Calculated properties

## C3 Ge1 Sn8 in P3m1
PET-OMAD-S (machine-learned potential) results
formation energy: 0.56 eV/atom

## ordered Hf<sub>0.5</sub>Ti<sub>2.5</sub>GaO in Amm2
DFT-r2SCAN results
density of states within about 0.2 eV of the Fermi level: 0.603 states/eV per atom

## As1 In6 N1 P4 in P3m1
DFT (LDA) results
calculated band gap: 0.00 eV

## sodium octafluorotantalate in C2/c, P = 4 GPa
DFT-HSE06 results
calculated band gap: 6.75 eV

## Bi1 Pb2 Sb1 Te5 in P1, lattice parameters set to Sn<sub>2</sub>BiSbTe<sub>5</sub> values
DFT-r2SCAN results
calculated band gap: 0.34 eV

## Ag1 Al2 Pd6 in Fmmm
r2SCAN+rVV10 results
volume: 14.6 Å³/atom

## Br1 H3 Sn1 in Pmn2<sub>1</sub>
r2SCANh results
calculated smallest direct gap: 4.829 eV

## Rh4 Sn1 Zn3 in I4/mmm
DFT-PBEsol results
formation energy: -0.48 eV/atom

## Ba1 Cd2 Cs2 Se4 in C2/m
DFT-r2SCAN results
formation energy: -1.39 eV/atom

## Pt3 S1 Se7 Zr1 in Cm
rev-vdW-DF2 results
volume: 21.9 Å³/atom

## C<sub>12</sub>H<sub>16</sub>CdN<sub>2</sub>O<sub>8</sub> in C2/m
PBEsol+D3 results
mean electron effective mass: 2.30 m_e

## Co1 In2 Sc3 in P4/mmm, P = 5 GPa
DFT-PBEsol results
change in volume: -5.094 %

## Ni1 O1 Zr3 in Cmcm, -1% isotropic strain within the (001) plane
DFT-r2SCAN results
volume: 15.8 Å³/atom

## Bi2 Hf6 Sn1 in P-62m
DFT-HSE06 results
remark: without LO-TO splitting
highest zone-center phonon frequency: 247 cm-1

## Ba2 Ir1 Nb1 O6 in Fm-3m
DFT-PBEsol results
lowest optical phonon at the zone centre (negative if imaginary): 118.4 cm⁻¹
birefringence (extraordinary less ordinary index): 0.000

## Ba1 Bi1 Mg1 O6 Ta1 in F-43m
DFT-HSE06 results
formation energy: -2.44 eV/atom